crystal, symmetry, system, theory, remark, result
cubic RbPbI3, Pm-3m, -, PET-MAD-S 1.6 (machine-learned potential), -, G_H 6.55 GPa; E_VRH 17.38 GPa; elastic tensor component C11 38.91 GPa; elastic tensor component C12 5.52 GPa; elastic tensor component C44 3.09 GPa; ν_VRH 0.326
NiInSn, Cm, -, PET-OMat-S (machine-learned potential), -, G_H 33.98 GPa; E_VRH 89.21 GPa; ν_VRH 0.313; polycrystalline longitudinal sound velocity 3.948 km s⁻¹; v_t (polycrystal) 2.061 km s⁻¹; elastic-constant Debye temperature T_D 252.0 K
Pt3CoGe2Si2, Pm, -, PET-OMat-S (machine-learned potential), -, G_H 61.33 GPa; E_VRH 163.6 GPa; ν_VRH 0.333; polycrystalline longitudinal sound velocity 4.597 km s⁻¹; v_t (polycrystal) 2.299 km s⁻¹; elastic-constant Debye temperature T_D 310.5 K
Ga2AsSb, P-4m2, on the lattice of In2AsSb, PBE, doubtful, G_H 21.11 GPa; E_VRH 43.49 GPa; elastic tensor component C11 44.75 GPa; elastic tensor component C12 -3.92 GPa; elastic tensor component C13 4.85 GPa; elastic tensor component C33 37.70 GPa